amorphous gallium zinc oxide with an atomic Ga:Zn ratio of 1:5, O atom (neighbours Zn at 1.94 Å (which has 4 O), Zn at 1.97 Å (5 O), Zn at 1.99 Å (4 O), Zn at 2.06 Å (4 O)), melt-quench model no. 6, without defects, 1 eV smearing, energy calibration from the experimental ZnO peak position / r2SCAN with a full core hole (remark: such values missed their lab check; a learned potential made the glass) / oxygen K-edge XAS onset (0.25 Mb cross-section threshold) 532.38 eV / O K-edge XAS centroid (528–548 eV) 538.45 eV / X-ray absorption peak energy E_p (O K edge, 1st of 4 peaks) 535.1 eV / energy of the 2nd of 4 peaks in the O K-edge XANES 538.2 eV / O K-edge absorption peak energy (3rd of 4 peaks) 540.5 eV / position of the 4th of 4 absorption peaks at the O K edge 546.3 eV
chlorinated monoclinic HfO₂(1̄11) bearing 2.3 terminal Cl/nm² and 6.9 μ-Cl/nm², recoil ejection of HfCl from the surface, E_kick = 15.58 eV away from the surface along its normal, on HfCl as a whole incl. bridging ligands, single run, 6 Hf-O, 1 Hf-Cl and 1 Cl-Hf anchoring bonds, Hf 2.88 Å below the topmost atom, 1.31 nm² cell, 0 K, fragment tracked as kicked atoms with attached ligands, dissociated ones removed / r2SCAN molecular dynamics (remark: may be off, as the trajectory didn't conserve energy well) / fragment rise at 15.01 fs 0.55 Å / fragment rise at 30.64 fs 1.07 Å / fragment rise at 47.69 fs 1.58 Å / fragment rise at 65.69 fs 2.06 Å / fragment rise at 86.69 fs 2.56 Å / fragment rise at 107.69 fs 3.01 Å
Mg-substituted bare GaN(101̄0) (single Mg, nearest same-type top-layer site not bonded to the reaction site), reaction Ga(CH3)3(g) → Ga(CH3)2* + CH3* (dissociative adsorption; Ga(CH3)2 goes to the N atom and CH3 to the Ga atom) at two bonded surface atoms (bare Ga and bare N), 1.32 nm² simulation cell / HSE06-D3(BJ)//r2SCAN+rVV10 (remark: not checked against measurements) / E_ads before reaction (negative = bound) -2.00 eV / reaction energy relative to the separated reactants -2.56 eV
Ta(NtBu)(NEt2)3 adsorbed on bare rutile SnO2(110), adsorbed as the whole molecule, 0.58 per square nanometre / rev-vdW-DF2//r2SCAN+rVV10 (remark: not checked against measurements; the gap nearly closes, so it's sensitive to the cell and method; depends on the slab's thickness) / E_slab+ads − E_slab − E_ads,free -2.78 eV
TaN(001)/amorphous Al₂O₃/TaN(001) with an excess of 4.8 O atoms nm⁻², O atom (bonded to 1 Si at 1.72 Å and 2 Al at 1.84 Å; bonded to the added Si; 3.9 Å into the amorphous Al2O3 from the electrode's outer plane) at Si on Al's site (2.9 Å into the amorphous Al2O3 from the electrode's outer plane) in a stack / LAK ΔSCF on r2SCAN geometries (remark: atoms' shifts narrowly missed their lab check; one small model of the interface; the stack has a lower, rebuilt form; the shift's zero is unsure by a few tenths of an eV) / O 1s XPS chemical shift from the mean binding energy 3–5.5 Å from the metal electrode in defect-free amorphous Al₂O₃ 1.40 eV
fluorinated wurtzite ZnO(101̄0) with 11.9 F per nm², surface Zn atom (bonded to 2 O and F, and to F of the adsorbate; 2.7 Å below the adsorbate-free surface's top heavy atom) beside reacted F2 (split into 2 × F (on Zn)), surface concentration Γ = 0.75 nm⁻² / r2SCAN ΔSCF on r2SCAN+rVV10 geometries (remark: its lab check passed, but had no case like this; the surface is metastable, as it has a lower form; its calibration, in a metal, may not carry over; other products may be lower) / binding energy E_b of the zinc 2p3/2 level with respect to the vacuum level of the surface without adsorbates (calibrated to one measured line) 1028.79 eV
Si-H bond cleavage of cluster SiH(GeH₃)₂-H (SiGe model) by acid hydrolysis, H₃O⁺(aq), adduct-free direct pathway, 1 M etchant, 3 added explicit waters / LC-ωPBE-D3(BJ)/SMD//B3LYP-D4 (remark: this method missed its lab check; probably too high, as the hydronium must stay beside the bond) / Gibbs free energy of activation ΔG‡ at 25 °C for the greatest climb from the reactants or any previously reached minimum 134.2 kJ mol⁻¹ / log10(k_Eyring/s⁻¹) per bond at 25 °C with 1 mol/L etchant -10.7
amorphous In-Ga-Zn oxide (In:Ga:Zn = 2:1:2), Zn atom (with a share of the trapped electrons; neighbours O at 1.95, 2.00 and 2.24 Å; nearest metal In at 2.56 Å; 4.37 Å from the defect) at interstitial H (charge -1; as a hydroxyl; nearest metals Zn at 2.4 Å, Zn at 2.5 Å, In at 2.7 Å, In at 2.9 Å and In at 3.0 Å) / DFT-r2SCAN (remark: not checked against measurements; a learned potential made the glass; it may ionize in a larger cell; metals trap two of the electrons, and in HSE06 such forms are almost never as stable as charge +1; includes a lasting rearrangement of the glass; without the cell's charged background, about 0.2 eV higher per unit of positive charge; with the core hole its sign may differ) / initial-state Zn 1s core-level binding energy shift relative to the Zn average in the defect-free film 0.54 eV / change in the atom's initial-state Zn 1s binding energy on introducing the defect 0.52 eV
F-43m ZnSe containing 6.9×10²⁰ cm⁻³ of N_Se defects (3.12% of Se sites), neutral dopants in a periodic supercell, undoped r2SCAN lattice parameters, without SOC / HSE06 on r2SCAN geometries (remark: not checked against measurements) / valence band maximum relative to the Fermi level in the undoped crystal with the same hole density and a uniform neutralising background 0.151 eV
4H-SiC (space group P63mc), Sc on Si's site next to interstitial C, 4H polytype, charge 0, spin 1/2, on the quasi-cubic site of Si, about Cs symmetry, nucleus: C with 1 C at 1.29 Å, 1 Si at 1.75 Å and 1 Sc at 2.18 Å, part of the defect, 1.29 Å from the atom with the most spin / DD-PBE0 on HSE06 geometries / ¹³C isotropic hyperfine parameter a_iso 22.6 MHz / dipolar part of the ¹³C hyperfine interaction, (A∥ − A_iso)/2 22.2 MHz / local spin population from Voronoi analysis 0.225 electrons
2H-WS2 (P63/mmc) with Cl on 2.08% of the S sites (7.7×10²⁰ cm⁻³), bulk layered crystal, periodic array of neutral dopants, at the undoped r2SCAN+rVV10 lattice, site symmetry 3m, no spin-orbit coupling / r2SCAN on r2SCAN+rVV10 geometries (remark: not checked against measurements; another form is close in energy, and other methods may prefer it) / change in energy on doping of the lowest level arising from the conduction band edge splitting -0.188 eV / spectral weight of the lowest CBM-derived level 28 % / ΔE_C on doping, 2nd-lowest sublevel of the split edge -0.091 eV / spectral weight of the second-lowest CBM-derived level 14 % / 3rd-lowest CBM sublevel shift (doped minus undoped) -0.038 eV / SW of the third-lowest conduction-band-edge sublevel 27 %
amorphous 3:2:1 indium-gallium-zinc oxide, H atom (neighbours Ga at 1.59 Å (which has 4 O), Ga at 1.96 Å (3 O); nearest O at 2.49 and 2.53 Å) at an O vacancy holding one H (charge -1; as H on metal; the missing O was bonded to 2 In and 2 Ga; nearest metals Ga at 1.6 Å, In at 2.1 Å, Ga at 2.2 Å, In at 2.8 Å and Zn at 3.4 Å) / HSE06 on r2SCAN geometries (remark: such values missed their lab check, which had only other elements; a learned potential made the glass; it may ionize in a larger cell; metals trap two of the electrons, and in HSE06 such forms are almost never as stable as charge +1) / ²H quadrupole coupling constant C_Q 0.079 MHz / η (EFG) 0.18
first transition state in the aqueous cleavage of the Si-C bond of Si(OH)F2-CH3 (a cluster model of a low-k organosilicate) by F⁻ with NH4⁺, 3 further explicit waters, etchant at 1 mol/L, its parts already together, associative path; at this point: Si-F forms / ωB97M-V/SMD//B3LYP-D4 / Wiberg bond index (WBI) for the Si-C bond to the departing group 0.81 / IAO atomic charge at the Si centre 1.91 e / IAO partial charge of the leaving carbon atom -0.94 e / WBI of the forming Si–F bond 0.19
aq. HO₂⁻ oxidation of Si(OH)F₂-GeH₃ (Si-Ge bond, cluster model for SiGe), microsolvated by 3 additional H2O, c(etchant) = 1 mol/L, oxidation in multiple steps / PBE0-D3(BJ)/SMD//B3LYP-D4 (remark: this method missed its lab check; the change with temperature is unreliable; another of the molecules may react from a side branch more easily; rough, as its top isn't a saddle; ωB97M-V's barriers for Ge and SiGe are far above those from measured etch rates) / log10(k_Eyring/s⁻¹) per bond at 80 °C with 1 mol/L etchant 5.7
amorphous In-Ga-Zn oxide (In:Ga:Zn = 2:1:3), Zn atom (neighbours O at 1.94, 1.96, 2.01 and 2.10 Å; nearest metal Zn at 2.90 Å; 2.44 Å from the defect) at interstitial H (charge +1; as a hydroxyl; nearest metals Zn at 2.4 Å, Zn at 2.4 Å, In at 2.5 Å, In at 2.6 Å and In at 2.7 Å) / LAK on r2SCAN geometries (remark: such values missed their lab check; a learned potential made the glass) / C_Q(⁶⁷Zn) 30.7 MHz / η (EFG) 0.56
the gas-phase reaction Mo(CO)5(CNMe) → Mo(CO)4(CNMe) + CO, CNMe: methyl isocyanide / a collision-limit estimate on ωB97M-V//PBE0-D3(BJ) (remark: not checked against measurements) / log10 of an upper bound on the high-pressure rate constant in s⁻¹ at 200 °C 1.5 / log10 of an upper bound on the high-pressure rate constant in s⁻¹ at 300 °C 4.5 / log10 of an upper bound on the high-pressure rate constant in s⁻¹ at 400 °C 6.5
wet-etch step in which aqueous OH⁻ breaks the Si-H bond of the silicon model cluster Si(SiH₃)₂(OH)-H, associative pathway, 3 additional explicit waters, etchant concentration 1 mol/L / ωB97M-V/SMD//B3LYP-D4 (remark: this method missed its lab check) / electronic energy of INT1 (adduct) relative to the isolated reactants -62.5 kJ mol⁻¹ / ΔE_elec of INT2 (bond broken, new group on the center) vs. separated reactants -34.5 kJ mol⁻¹ / relative electronic energy of TS3 (H transfer, separated reactants set to zero) -29.7 kJ mol⁻¹
gaseous RuO(OH)3F / ωB97X-D3(BJ) / permanent dipole moment 2.19 D
amorphous GeS2, one CO2 molecule, at one cell's lowest site, centred 1.25 Å from the nearest atom of the undisturbed glass, closest contact O to S 3.12 Å / r2SCAN on r2SCAN+rVV10 geometries (remark: not checked against measurements; a learned potential made the glass; a structure isn't fully relaxed) / solution energy (relative to the free gas, negative if bound) -0.03 eV
amorphous In-Ga oxide (In:Ga = 1:1), Ga atom (with a share of the trapped electrons; neighbours O at 1.82, 1.99, 2.01 and 2.09 Å; nearest metal Ga at 2.40 Å; 2.59 Å from the defect) at interstitial H (charge -1; as a hydroxyl; nearest metals Ga at 2.6 Å, In at 2.6 Å, In at 2.6 Å, Ga at 3.1 Å and In at 3.2 Å) / DFT-r2SCAN (remark: not checked against measurements; a learned potential made the glass; it may ionize in a larger cell; metals trap two of the electrons, and in HSE06 such forms are almost never as stable as charge +1; includes a lasting rearrangement of the glass; without the cell's charged background, about 0.2 eV higher per unit of positive charge; with the core hole its sign may differ) / initial-state Ga 1s core-level binding energy shift relative to the Ga average in the defect-free film -0.37 eV / change in the atom's initial-state Ga 1s binding energy on introducing the defect -0.30 eV
bare MgO(100), one impact of a neutral 15 eV Ar atom, incident along the normal, on a line that passes 1.09 Å from O at the top and 1.11 Å from Mg at the top, slab at 0 K, at the moment of the greatest force on the projectile / r2SCAN molecular dynamics (remark: the total energy wasn't well conserved; one trajectory, not a mean) / kinetic energy carried by the projectile 4.49 eV
Al (space group Fm3̄m), random distribution of Ni on the Al sublattice, 12.0 for every 100 atomic sites of the perfect crystal / r2SCAN on PBEsol geometries / electronic density of states at the Fermi energy, N(E_F) 0.38 states/(eV atom)
monoclinic ZrO₂, interstitial nitrogen, spin-polarized, total moment 1 μB at charge state +4 and 0 μB at charge state +3, not the lowest-energy structure but a metastable one at charge state +3 / HISS (remark: one charge is never the lowest (negative U); this method missed its lab check) / charge-state transition level (+4/+3) referenced to the VBM 1.32 eV / charge-state transition level (+4/+3) under the CBM 4.81 eV
splitting of surface-bound SiH₂Cl₂ into adsorbed SiHCl₂ and one hydrogen adatom on the silicon-terminated (101̄2) face of TaSi₂ precovered with 17.7 tantalum atoms per square nanometer, periodic surface cell of 1.53 square nanometres / harmonic transition-state theory on RPBE//rev-vdW-DF2 (remark: the surface itself rearranges; an adsorbed state may be short-lived; it may split as it lands; the layer has a lower arrangement that the search missed; the barrier may be far too high, as the path may not begin at the reactant's lowest pose; the saddle is mainly another motion than the bond's breaking; further bonds break past the saddle) / log10 of the forward rate constant in s⁻¹ at 200 °C -16.8 / log10 of the forward rate constant in s⁻¹ at 300 °C -11.4 / log10 of the forward rate constant in s⁻¹ at 400 °C -7.6